Computed values

When the band of the O-H stretch of weakly hydrogen-bonded OH bonded to Si (the lower in wavenumber of 2 such; one mode per cell) at the reacting site before the step O-HfI3* + H2S → O-HfI2(SH)* + HI (earlier: HfI4 binds at O-H and loses I as HI) on Q³ α-cristobalite SiO$_{2}$(101) surface (4.9 SiOH nm⁻²) (1.6 nm² cell) is calculated with PBEsol (remark: not checked against measurements; rough, from few k-points), the infrared intensity (per cell, summed over both in-plane directions) is 810 km/mol.
When the band of the symmetric N-C stretch of CH3 bonded to N (3 modes per cell) at the reacting site after the step N-H* + Hf(NMe2)4 → N-Hf(NMe2)3* + HNMe2 on β-Si3N4(0001) with 6.0 NH2 and 6.0 NH per nm² (1.5 nm² cell) is calculated with PBEsol (remark: not checked against measurements; the product may have lower forms; rough, from few k-points), the infrared intensity (per cell, summed over both in-plane directions) is 430 km/mol.
When the band of the symmetric Si-H stretch of SiH3 bonded to Ge (one mode per cell) at the reacting site after the step Si2H6(g) → SiH3* + SiH3* (at two bonded surface atoms (bare Si and bare Ge)) on otherwise H-covered Si(110) (1.3 nm² cell) is calculated with PBEsol (remark: not checked against measurements; the product may have lower forms), the infrared intensity (per cell, field normal to the surface) is 23 km/mol.
We ran PBEsol on the band of the in-plane vibration of H bonded to three Mo (mixed with the up-and-down vibration of H bonded to three Mo; the higher in wavenumber of 2 such; one mode per cell) at the reacting site after the step aniline → NHPh* + H* (aniline dissociates at a bond to H) on Mo(110) with no preadsorbed species (1.1 nm² cell) (remark: not checked against measurements; the product may have lower forms) and found that its infrared intensity (per cell, field normal to the surface) is 0.1 km/mol.
When the band of the rock of SiH2 bonded to two O (mixed with the skeletal bend at SiH2 bonded to two O; one mode per cell) at the reacting site after the step O-H* + O-SiH2(NHtBu)* → (O)2SiH2* + tBuNH2 (earlier: SiH2(NHtBu)2 binds at O-H and loses NHtBu as tBuNH2) on a-InGaZnO$_{4}$ (6.9 OH/nm²) (1.2 nm² cell) is calculated with r²SCAN+rVV10 (remark: not checked against measurements; one small patch, and a learned potential made the glass; the product may have lower forms), the infrared intensity (per cell, field normal to the surface) is 27 km/mol.